Calculated properties

Calculations on an inhibitor layer of trimethylamine (bound by NMe3 → NMe3*) on a-HfO2 (6.7 OH/nm²) (lateral cell area 1.19 nm², 0.8 molecules per square nanometre) with transition-state theory on HSE06-D3(BJ)//r²SCAN+rVV10 (remark: r2SCAN+rVV10 missed its lab check on layers' densities and losses; one patch of a glass that a learned potential made; this layer may not form) yield a log10 of the rate coefficient for molecular desorption in s⁻¹ at 150 °C of 4.3, a log10 of the rate coefficient for molecular desorption in s⁻¹ at 250 °C of 6.8, a log10 of the rate coefficient for molecular desorption in s⁻¹ at 350 °C of 8.5 and a log10 of the rate coefficient for molecular desorption in s⁻¹ at 450 °C of 9.6.
Calculations on PCl2(SH) → PCl(SH) + Cl (gas phase) with B2GP-PLYP-D3(BJ)//ωB97X-D3(BJ) (remark: not checked against measurements) yield a BDE at 0 K of 3.16 eV.